| Crystal | Case | Method | Principal ¹⁷O hyperfine value (smallest in size) [MHz] | Principal ¹⁷O hyperfine value (middle in size) [MHz] | Principal ¹⁷O hyperfine value (largest in size) [MHz] | Core-polarization part of the isotropic ¹⁷O hyperfine coupling [MHz] |
|---|---|---|---|---|---|---|
| corundum (aluminum oxide) | substitutional hafnium on the aluminum site complexed with substitutional lanthanum on the aluminum site (Hf$_\text{Al}$–La$_\text{Al}$), charge 0, spin 1/2, about C3 symmetry, nucleus: O with 3 Al at 1.80 to 1.94 Å and 1 La at 2.16 Å, 4.05 Å from the atom with the most spin, mean of 3 alike | HSE06 | -2.15 | -2.18 | -4.40 | 0.25 |